First-principles data

PBE+D3(BJ) gives a neutral vacancy on the tellurium sublattice (site 1 of 3) in ordered MoS1.25Te0.75 in P3m1, #156 (36-site supercell, all Δμ = 0 relative to the elemental phases) a ΔE_f of 1.95 eV.
PBE+D3 predicts that a neutral Zn-on-Te antisite in ZnCd2Se2Te in P3m1 (24-atom cell, from the pure elements) (remark: doubtful: it includes the strain energy of another functional's geometry) has a ΔE_f of 3.45 eV.